DFT results

| Crystal | System | Functional | Remark | C<sub>Q</sub>(⁶¹Ni) [MHz] |
|---|---|---|---|---|
| monoclinic gallia | Ni substituting for Ga, charge -1, spin 1, on the Ga site with 6 O at a mean 2.00 Å, about Cs symmetry, nucleus: Ni with 6 O at 2.01 to 2.14 Å, part of the defect and with the most spin | PBEsol on HSE06 geometries | not checked against measurements | -7.80 |
| 4H-silicon carbide | Ni substituting for Si, 4H polytype, charge +1, spin 1/2, on the hexagonal site of Si, about Cs symmetry, nucleus: Ni with 4 C at 1.92 to 1.94 Å, part of the defect and with the most spin | PBEsol on HSE06 geometries | not checked against measurements | -35.6 |